{"compound": "BiPtSe", "space_group": "P3m1", "method": "r2SCAN", "density of states at the Fermi energy including spin-orbit interaction [per eV per atom]": 0.49}
{"compound": "ordered CaNi₂Sn₁.₅Ge₀.₅", "space_group": "P4̄m2", "method": "r2SCAN", "DOS(EF) [per eV per atom]": 0.54}